| crystal | symmetry | lab value | method | result |
|---|---|---|---|---|
| K2 Se2 Ta1 | No. 194 | - | r²SCAN+rVV10 | shear modulus μ 10 GPa; E-modulus 27 GPa |
| Ga3 Ir1 Ta6 | No. 38 | - | r²SCAN | heat of formation -0.3 eV/atom |
| Au2In3 | P63/mmc | - | r²SCAN | shear modulus μ 20 GPa; E-modulus 55 GPa |
| NaCl-type SrO | - | band gap = 5.7 eV | r²SCANh | calculated VBM–CBM gap 4.6 eV |